First-principles data

ωB97X-D3(BJ) gives the transition state of the gas-phase reaction Al(CH3CH(CH3)O)(CH3)2 + SiH3OH → Al(CH3CH(CH3)O)(OSiH3)(CH3) + CH4 (singlet path; second reactant: a molecular model of a lone silanol, in its smallest model; surface modeled: silica) an absolute value of the imaginary frequency of 1136 1/cm, an Al–H distance for the extra bond between the two reactants of 1.82 angstrom, a Mayer bond order (MBO) of the additional Al–H bond linking the reactants of 0.14 and a total Hirshfeld charge of the reactant 1 fragment of -0.02 e.
ωB97X-D3(BJ) predicts that the transition state of the gas-phase abstraction Pt(MeCp)(CH3)3 + OH → Pt(cyclo[C(CH2)CHCHCHCH])(CH3)3 + H2O (doublet path) has an absolute value of the imaginary frequency of 827 1/cm, a total Hirshfeld charge of the reactant 1 fragment of 0.11 e and a net spin population on the first reactant fragment of 0.35.
ωB97X-D3(BJ) gives the SiH2I2 + Zn(C2H5)2 → SiH2ICH2CH3 + Zn(C2H5)I TS (ligand exchange, gas phase) (on the singlet potential energy surface) an absolute value of the imaginary frequency of 208 1/cm, an I–Zn distance for the extra bond between the two reactants of 2.83 angstrom, a Mayer bond order (MBO) of the additional I–Zn bond linking the reactants of 0.32, a Si–Zn distance for the extra bond between the two reactants of 2.65 angstrom, a Mayer bond order (MBO) of the additional Si–Zn bond linking the reactants of 0.17 and a total Hirshfeld charge of the reactant 1 fragment of -0.02 e.
ωB97X-D3(BJ) gives the gas-phase transition state en route from MoO2I2 and SiH4 to the addition product Mo(SiH3O)(OH)I2 (on the singlet potential energy surface) an absolute value of the imaginary frequency of 1445 1/cm, a Mo–Si distance for the extra bond between the two reactants of 3.33 angstrom, a Mayer bond order (MBO) of the additional Mo–Si bond linking the reactants of 0.27, a Mo–H distance for the extra bond between the two reactants of 2.37 angstrom, a Mayer bond order (MBO) of the additional Mo–H bond linking the reactants of 0.15 and a total Hirshfeld charge of the reactant 1 fragment of -0.05 e.
ωB97X-D3(BJ) predicts that the gas-phase transition state en route from MoO2Br2 and BCl3 to the addition product MoO(BCl2O)Br2Cl (on the singlet potential energy surface) has an absolute value of the imaginary frequency of 36 1/cm and a total Hirshfeld charge of the reactant 1 fragment of 0.31 e.
ωB97X-D3(BJ) gives the transition state of the gas-phase ligand exchange Si(CH3)3(N(CH3)2) + BH3 → SiH(CH3)3 + BH2N(CH3)2 (singlet path) an absolute value of the imaginary frequency of 153 1/cm, a Si–B distance for the extra bond between the two reactants of 2.35 angstrom, a Mayer bond order (MBO) of the additional Si–B bond linking the reactants of 0.25 and a total Hirshfeld charge of the reactant 1 fragment of 0.16 e.
ωB97X-D3(BJ) predicts that the transition state for conversion of WO2Cl2 and HCOOH into WO2(HCOO)Cl and HCl by homogeneous vapor-phase protonolysis (on the singlet potential energy surface) has an absolute value of the imaginary frequency of 49 1/cm and a total Hirshfeld charge of the reactant 1 fragment of 0.06 e.
ωB97X-D3(BJ) gives the saddle point for Al(CH3)3 + SiH(OSiH3)3 → Al(Si(OSiH3)3)(CH3)2 + CH4 on the gas-phase potential energy surface (singlet path; second reactant: a molecular model of a hydride; surface modeled: silica) an absolute value of the imaginary frequency of 1375 1/cm, an Al–H distance for the extra bond between the two reactants of 1.65 angstrom, a Mayer bond order (MBO) of the additional Al–H bond linking the reactants of 0.28 and a total Hirshfeld charge of the reactant 1 fragment of 0.05 e.
ωB97X-D3(BJ) gives the transition state of the gas-phase reaction Si(OCH3)3(CH2CH2CH3) + cyclo[NHSiH2NHSiH2] → Si(OCH3)2(CH2CH2CH3)(cyclo[NSiH2NHSiH2]) + CH3OH (singlet path; second reactant: a molecular model of a silazane ring of two Si; surface modeled: silicon nitride) an absolute value of the imaginary frequency of 1154 1/cm and a total Hirshfeld charge of the reactant 1 fragment of -0.10 e.
ωB97X-D3(BJ) predicts that the BCl3 + SiH3N(CH3)2 → BCl2N(CH3)2 + SiH3Cl TS (ligand exchange, gas phase) (on the singlet potential energy surface) has an absolute value of the imaginary frequency of 192 1/cm and a total Hirshfeld charge of the reactant 1 fragment of -0.10 e.
ωB97X-D3(BJ) gives the MoF6 + Al(CH3)2Cl → MoClF5 + Al(CH3)2F TS (ligand exchange, gas phase) (singlet PES, step 2/2) an absolute value of the imaginary frequency of 88 1/cm and a total Hirshfeld charge of the reactant 1 fragment of -0.03 e.
ωB97X-D3(BJ) predicts that the transition state of the gas-phase ligand exchange Ru(CH3)Cp(CO)2 + AlH3 → RuHCp(CO)2 + AlH2(CH3) (on the singlet potential energy surface) has an absolute value of the imaginary frequency of 479 1/cm, a Ru–Al distance for the extra bond between the two reactants of 2.97 angstrom, a Mayer bond order (MBO) of the additional Ru–Al bond linking the reactants of 0.22 and a total Hirshfeld charge of the reactant 1 fragment of 0.38 e.
ωB97X-D3(BJ) gives the transition state of the gas-phase silylation Ir(MeCp)(cod) + SiH4 → Ir(SiH3)(cod) + MeCpH (singlet path, step 2 of 2; MeCpH: 1-methylcyclopentadiene, cod: 1,5-cyclooctadiene) an absolute value of the imaginary frequency of 739 1/cm, an Ir–H distance for the extra bond between the two reactants of 1.71 angstrom, a Mayer bond order (MBO) of the additional Ir–H bond linking the reactants of 0.49 and a total Hirshfeld charge of the reactant 1 fragment of 0.15 e.
ωB97X-D3(BJ) predicts that the transition state for MoCl5 + cyclo[NHSiH2NHSiH2] → Mo(NHSiH2NHSiH2Cl)Cl4 in the gas phase (doublet path; second reactant: a molecular model of a silazane ring of two Si; surface modeled: silicon nitride) has an absolute value of the imaginary frequency of 121 1/cm, a total Hirshfeld charge of the reactant 1 fragment of 0.02 e and a net spin population on the first reactant fragment of 1.00.
ωB97X-D3(BJ) gives the transition state of the gas-phase protolysis Ir(acac)(CO)2 + HCOOH → Ir(HCOO)(CO)2 + Hacac (singlet path; Hacac: acetylacetone (enol), acac: acetylacetonate) an absolute value of the imaginary frequency of 678 1/cm and a total Hirshfeld charge of the reactant 1 fragment of 0.05 e.
ωB97X-D3(BJ) gives the transition state of the gas-phase reaction Hf(CH3O)(MeCp)2(CH3) + cyclo[NHSiH2NHSiH2] → Hf(cyclo[NSiH2NHSiH2])(MeCp)2(CH3) + CH3OH (singlet path; second reactant: a molecular model of a silazane ring of two Si; surface modeled: silicon nitride) an absolute value of the imaginary frequency of 818 1/cm and a total Hirshfeld charge of the reactant 1 fragment of 0.08 e.